We ran HSE on a silver–hydrogen defect pair (Ag<sub>Zn</sub>–H<sub>i</sub>) in wurtzite ZnO (charge +1, spin 1/2, about Cs symmetry, nucleus: Zn with 4 O at 1.94 to 2.01 Å, 3.03 Å from the atom with the most spin, mean of 2 alike) (remark: sensitive to the k-mesh; the sign means little, as η is near 1) and found that its ⁶⁷Zn quadrupolar coupling constant C<sub>Q</sub> is 9.72 MHz and its quadrupole asymmetry parameter is 0.98.